Computed values

Ga2AlP3 (gallium aluminum phosphide) (P3m1, trigonal), (11-20) face, 7.8 Å thick / DFT (LDA) (remark: doubtful: it includes the strain energy of another functional's geometry) / surface energy per unit area: 1.01 J m-2
Ag2Se (Cmcm), (010) surface, 7.8 Å film / DFT-PBE (remark: doubtful: it includes the strain energy of another functional's geometry) / surface energy per unit area: 0.11 J m-2
Ta-W-Mo compound TaWMo (Fmm2, orthorhombic), (100) face, 4.8 Å thick / PET-MAD-S 1.6 (machine-learned potential) / surface energy per unit area: 3.62 J m-2
AuCuGe2 (gold copper germanide) (P-3m1, trigonal), (10-10) face, 3.4 Å thick / PET-OMAD-S (machine-learned potential) / surface energy per unit area: 0.68 J m-2
Al2CS (P3m1), (11-20) surface, 5.2 Å film / DFT-PBEsol / surface energy per unit area: 1.37 J m-2
Pb6SSe2Te3 (C2/m), (010) surface, 19.9 Å film / DFT-PBE (remark: doubtful: it includes the strain energy of another functional's geometry) / surface energy per unit area: 0.30 J m-2
chalcopyrite CuGaSe2 (I-42d), (110) surface, 5.9 Å film / DFT (LDA) / surface energy per unit area: 0.52 J m-2
tetragonal WO3 (P4/ncc), (100) surface, 5.3 Å film / PET-OMAD-S (machine-learned potential) / surface energy per unit area: 0.88 J m-2
Mn-Au compound MnAu2 (I4/mmm, tetragonal), (001) face, 17.2 Å thick / DFT-PBEsol / surface energy per unit area: 1.63 J m-2
Li2Pt3B (lithium platinum boride) (P4_332, cubic), (001) face, 6.8 Å thick / r2SCAN+rVV10 (remark: doubtful: it includes the strain energy of another functional's geometry) / surface energy per unit area: 1.77 J m-2
C54-TiSi2(001), 4.3 Å thick / DFT-PBEsol / surface energy per unit area: 2.08 J m-2
Cd2HgSeTe2(11-20) (P3m1, trigonal), 6.8 Å thick / PET-OMat-S+D3(BJ) (machine-learned potential) / surface energy per unit area: 0.35 J m-2
L11 PtPd (R-3m), (11-20) surface, 5.6 Å film / PET-OMat-S (machine-learned potential) / surface energy per unit area: 1.80 J m-2
wurtzite GaP (P63mc), (10-10) surface, 10.0 Å film / DFT-PBEsol / surface energy per unit area: 0.75 J m-2; vs expt.: GaP (F-43m): surface energy 1.5 J/m² (single crystal, (110) face, indentation bend fracture)
Ga5P3As2 (I-4m2), (100) surface, 7.9 Å film / PBE+D4 (remark: doubtful: it includes the strain energy of another functional's geometry) / surface energy per unit area: 0.95 J m-2
Mn-Co-Ni compound MnCoNi2 (Pmmm, orthorhombic), (110) face, 5.9 Å thick / MEAM (force field) (remark: not the ground state) / surface energy per unit area: 1.59 J m-2
Ta-Ni compound TaNi3 (Pmmn, orthorhombic), (001) face, 4.5 Å thick / SevenNet-l3i5 (machine-learned potential) / surface energy per unit area: 1.43 J m-2
argutite (GeO2), (110) face, 6.3 Å thick / PBEsol+D3(BJ) (remark: doubtful: it includes the strain energy of another functional's geometry) / surface energy per unit area: 1.15 J m-2
Sr-Ca compound SrCa5 (C2/m, monoclinic), (100) face, 13.0 Å thick / DFT-PBEsol (remark: doubtful: it includes the strain energy of another functional's geometry) / surface energy per unit area: 0.60 J m-2
Hg2SeTe (R3m), (11-20) surface, 6.9 Å film / RPBE (remark: doubtful: it includes the strain energy of another functional's geometry) / surface energy per unit area: 0.09 J m-2
Li2HfO3 (C2/c), (010) surface, 8.9 Å film / DFT-PBEsol / surface energy per unit area: 2.60 J m-2
rock-salt HfN(001) (Fm-3m, cubic), 4.5 Å thick / DFT (LDA) / surface energy per unit area: 1.93 J m-2
α-cristobalite SiO2 (P43212), (001) surface, 7.0 Å film / DFT-PBE (remark: doubtful: it includes the strain energy of another functional's geometry) / surface energy per unit area: 1.90 J m-2; vs expt.: SiO2 (amorphous): mean surface energy 0.27 J/m² (surface enthalpy)
La4N2Se3 (Pnnm), (100) surface, 14.4 Å film / DFT-PBEsol (remark: doubtful: it includes the strain energy of another functional's geometry) / surface energy per unit area: 1.07 J m-2
B1 ScSb(001), 11.8 Å thick / MACE-MPA-0 (machine-learned potential) / surface energy per unit area: 0.53 J m-2
Ti (P6/mmm), (11-20) surface, 11.3 Å film / PW91 / surface energy per unit area: 2.15 J m-2; vs expt.: Ti (phase not stated): mean surface energy 1.7 J/m² (high temperature, printed temperature unit doubtful)
C11b NbSi2(100), 6.6 Å thick / DFT-PBEsol (remark: doubtful: it includes the strain energy of another functional's geometry) / surface energy per unit area: 2.56 J m-2
β-BaZn2As2(101), 7.8 Å thick / AM05 / surface energy per unit area: 0.69 J m-2
ZrP2 (zirconium phosphide) (Pnma, orthorhombic), (010) face, 3.5 Å thick / DFT (LDA) (remark: doubtful: it includes the strain energy of another functional's geometry) / surface energy per unit area: 1.43 J m-2
hexagonal VSi2(0001), 8.5 Å thick / MACE-MPA-0 (machine-learned potential) / surface energy per unit area: 1.93 J m-2
ZrTiNbN3 (zirconium titanium niobium nitride) (Imm2, orthorhombic), (010) face, 4.4 Å thick / WC (remark: doubtful: it includes the strain energy of another functional's geometry) / surface energy per unit area: 1.63 J m-2
wurtzite GaSb(10-10) (P6_3mc, hexagonal), 7.5 Å thick / PET-OMat-S (machine-learned potential) / surface energy per unit area: 0.39 J m-2